{"compound": "Ba5SrAu3", "space_group": "P2/m", "method": "DFT (r2SCAN)", "shortest Sr–Au distance [Å]": 3.17, "shortest Ba–Au distance [Å]": 3.27}
{"compound": "ZrNbMo", "space_group": "I4mm", "method": "DFT (r2SCAN)", "imaginary dielectric function ε2 (interband only) at 3 eV": 19, "imaginary dielectric function ε2 (interband only) at 5 eV": 15}
{"compound": "Cs3TlCa2Br9", "space_group": "P-3m1", "method": "r2SCAN+rVV10", "electron effective mass in the ab plane [m0]": 2.9, "c-axis electron effective mass [m0]": 7.8}
{"compound": "Y3Co4Si4", "space_group": "Immm", "method": "DFT (r2SCAN)", "Fermi-level density of states [per eV per atom]": 0.51}
{"compound": "Bi2Cu2O2TeSe", "space_group": "P4mm", "method": "DFT (r2SCAN)", "Se 4p orbital occupancy per atom": 4.9, "mean energy of the filled selenium 4p states measured from the valence band edge [eV]": -3.68}
{"compound": "Dion–Jacobson layered perovskite RbPb2Nb3O10", "method": "DFT (r2SCAN)", "me* (DOS) [m0]": 0.95, "effective density of states in the conduction band at room temperature [cm^-3]": 2.3e+19, "gap to the next-higher conduction band [eV]": 0.07, "hole effective mass [m0]": 0.77, "m*_DOS,h [m0]": 1.8, "effective density of states in the valence band at room temperature [cm^-3]": 6.3e+19}
{"compound": "Li2PtPoO6", "space_group": "Pnn2", "method": "DFT (r2SCAN)", "ΔE(VB1–VB2) [eV]": 0.00}
{"compound": "BaAuSb", "space_group": "P63/mmc", "method": "r2SCAN+rVV10", "shear elastic modulus [GPa]": 31.5, "modulus of elasticity in tension [GPa]": 78.8, "Poisson coefficient": 0.25, "mass density [g/cm3]": 8.24, "hydrostatic bulk modulus [GPa]": 49.7, "universal elastic anisotropy (AU)": 0.33}
{"compound": "LiGeN", "space_group": "P6_3mc", "method": "r2SCAN+rVV10", "ΔE(VB1–VB2) [eV]": 1.33}
{"compound": "RhAu7", "space_group": "Fm-3m", "method": "DFT (r2SCAN)", "Fermi-level density of states [per eV per atom]": 0.59}
{"compound": "RbKYb2P2", "space_group": "P4mm", "method": "r2SCAN+rVV10", "electron effective mass [m0]": 0.74}
{"compound": "Rb4BiF", "space_group": "Cmcm", "method": "r2SCAN+rVV10", "mh* (∥ a) [m0]": 0.56, "hole effective mass along b [m0]": 2.2, "mh* (∥ c) [m0]": 3.3}
{"compound": "TiMnCo", "space_group": "Imma", "method": "DFT (r2SCAN)", "calculated electronic band gap [eV]": 0.00}
{"compound": "In2V2O7", "space_group": "Cm", "method": "r2SCAN+U", "shear elastic modulus [GPa]": 46.8, "modulus of elasticity in tension [GPa]": 126, "Poisson coefficient": 0.34, "mass density [g/cm3]": 5.02, "hydrostatic bulk modulus [GPa]": 132, "universal elastic anisotropy (AU)": 0.51}
{"compound": "Mn3Al4Cr2O12", "space_group": "C2/m", "method": "r2SCAN+U", "c-axis electron effective mass [m0]": 1.6, "me* along b [m0]": 3.5, "effective mass of electrons normal to the (100) plane [m0]": 40}
{"compound": "CaCr2As2", "space_group": "I4/mmm", "method": "DFT (r2SCAN)", "elastic modulus c11 [GPa]": 107, "elastic modulus c12 [GPa]": 40.0, "elastic modulus c13 [GPa]": 45.3, "elastic modulus c33 [GPa]": 85.0, "elastic modulus c44 [GPa]": 17.7, "elastic modulus c66 [GPa]": 31.4}